LaIrSn5 in #123, 193Ir nuclear gamma resonance (NGR) spectrum / r2SCAN / quadrupole splitting (Ir) 0.57 mm/s / field gradient Vzz (Ir) 3.70 ×10²¹ V/m² / field gradient's asymmetry (Ir) 0.00